MgPtCuIn (F4̄3m, No. 216), (110)-oriented surface, 4.5 Å film by DFT (PBEsol) => calculated band-gap energy 0.00 eV
TaFeGe (P-62m) by SevenNet-0 (machine-learned potential) => V/N 14.3 Å3/atom
Zr3O2 (R-3c) by DFT (PBEsol) => enthalpy of formation -2.23 eV atom⁻¹
Ti₄MoIr₃ (I4/mmm, No. 139), (100)-oriented surface, 8.8 Å film by DFT-LDA => work function φ 4.31 eV